Computed values

crystal & system & theory & remark & standard deviation of the site distribution of vertical levels for the +2 to +1 transition, referenced to the valence band top [eV] & standard deviation of the site distribution of vertical levels for the +1 to +2 transition, referenced to the valence band top [eV] & standard deviation of the site distribution of vertical levels for the +1 to 0 transition, referenced to the valence band top [eV] & standard deviation of the site distribution of vertical levels for the 0 to +1 transition, referenced to the valence band top [eV] & standard deviation of the site distribution of vertical levels for the -1 to 0 transition, referenced to the valence band top [eV] & standard deviation of the site distribution of vertical levels for the -1 to -2 transition, referenced to the valence band top [eV] \\
\hline
amorphous O-Zr-Si (16.7 at.% Zr and 16.7 at.% Si, balance O) & C_O & HSE & this method missed its lab check; a learned potential made the glass & 0.22 & 0.53 & 0.41 & 1.01 & 0.41 & 0.56 \\